interfacial Zn in the Mo(110)/N-TiN(111) coincidence interface (N-terminated TiN), interfacial solute density of one atom per 0.98 nm², 14:13 surface cells in coincidence at 0.8°, TiN side strained by 0.2% and -2.7% by r2SCAN (remark: not checked against measurements; an idealized interface, with no sites tried inside the TiN; the fracture surfaces are metastable) -> ΔE$_{seg}$^s, bulk Mo substitutional site → Mo fracture surface (negative if segregation is favored) -1.58 eV